First-principles data

| Crystal | Space group | Case | Method | Remark | Result |
|---|---|---|---|---|---|
| Ti₂NbN₃ | Immm | +1.5% uniaxial strain along [100] | PET-OMat-S (machine-learned potential) | - | E_strain 2.253 meV per atom; uniaxial stress (tension positive) 4.739 GPa |
| Ca3Cu2FeO6 | P4/mmm | +1% biaxial strain in the (001) plane | PET-OMat-S (machine-learned potential) | - | E_strain 2.542 meV per atom; mean in-plane normal stress in the tension-positive convention 3.340 GPa |
| LiNbO3-type ZnTiO₃ | R3c | +1% uniaxial strain along [1-100] | PET-OMAD-S (machine-learned potential) | - | E_strain 0.629 meV per atom; uniaxial stress (tension positive) 1.978 GPa |
| InGaAl₂O₆ | R3 | -2.4% uniaxial strain along [0001] | SevenNet-l3i5 (machine-learned potential) | - | E_strain 4.888 meV per atom; uniaxial stress (tension positive) -6.458 GPa |
| AgBiO₂ | Pmc2₁ | +1% biaxial strain in the (001) plane | PET-OMAD-S+D3(BJ) (machine-learned potential) | doubtful: it relaxed to a cell whose proportions differ from the given one's by over 8% | E_strain 0.953 meV per atom; mean in-plane normal stress in the tension-positive convention 1.021 GPa |
| cubic Rb₂PtI₆ | - | -3% biaxial strain in the (001) plane | PBEsol | - | E_strain 4.312 meV per atom; mean in-plane normal stress in the tension-positive convention -0.566 GPa |
| h-BN | P6₃/mmc | -3% uniaxial strain along [1-100] | LDA | - | E_strain 21.83 meV per atom; uniaxial stress (tension positive) -26.87 GPa |
| In₄Se₃S | P3m1 | +4.5% shear strain between [11-20] and [0001] | r²SCAN+D3(BJ) | - | E_strain 1.493 meV per atom; tangential stress 0.344 GPa |
| CdZnHg₂Te₄ | P4̄2m | +3% uniaxial strain along [001] | CHGNet 0.3.0 (machine-learned potential) | - | E_strain 0.482 meV per atom; uniaxial stress (tension positive) 0.148 GPa |
| WMoO₆ | P4mm | +1.6% uniaxial strain along [100] | HSEsol | doubtful: it includes the strain energy of another functional's geometry | E_strain 6.806 meV per atom |
| SnGe | F-43m | +0.5% uniaxial strain along [111] | CHGNet 0.3.0 (machine-learned potential) | - | E_strain -0.010 meV per atom; uniaxial stress (tension positive) -0.005 GPa |
| Na₂TaNbO₆ | P4/mmm | -2% biaxial strain in the (001) plane | PBE | - | E_strain 16.05 meV per atom; mean in-plane normal stress in the tension-positive convention -10.52 GPa |